Computed values

1. amorphous SiO$_2$ with a surface OH density of 4.1 nm⁻², C atom (in C4H11OSi; bonded to 2 H, O and C) of the adsorbed product of the step O-H* + SiMe3(OEt) → O-SiMe2(OEt)* + CH4, coverage = 0.69/nm2: r2SCAN ΔSCF on r2SCAN+rVV10 geometries (remark: not checked against measurements; one small patch, and a learned potential made the glass; the surface is metastable, as it has a lower form; the product may have lower forms) core-level C 1s binding-energy shift (relative to C bonded to 2 H, O and C in gaseous SiMe3(OEt)) 0.02 eV, initial-state part of the C 1s shift (relative to C bonded to 2 H, O and C in gaseous SiMe3(OEt)) 0.76 eV, final-state (screening) part of the C 1s shift (relative to C bonded to 2 H, O and C in gaseous SiMe3(OEt)) -0.74 eV